Within rev-vdW-DF2, As4SeS [Pc, monoclinic] (under 2 GPa pressure) is found to have an average DOS within approximately ±0.4 eV of the Fermi level of 0.378 states/eV per atom.
Ta3NbSi4C8 [I-4m2, tetragonal] was studied in GGA-PBE, where its average DOS within approximately ±0.4 eV of the Fermi level equals 0.528 states/eV per atom.
Within r²SCAN, HfMoN2 [P-6, hexagonal] (uniaxial ε_[0001] = +3%, ε⊥ = 0) is found to have an average DOS within approximately ±0.4 eV of the Fermi level of 0.173 states/eV per atom.
Co3Ni2Si10 [C2/m, monoclinic] (+4.5% [100]/[010] shear strain) was studied in GGA-PBE, where its average DOS within approximately ±0.4 eV of the Fermi level equals 0.205 states/eV per atom.